First-principles data

* MnGeP2 [I-42d]: HSE06+D3 largest atomic moment 4.12 μB, magnetisation 0.00 T, lead of parallel spins over the best other order -145 meV per magnetic atom